DFT results

## PdMgC (P4/mmm)
r2SCAN results
E_form: -0.07 eV atom⁻¹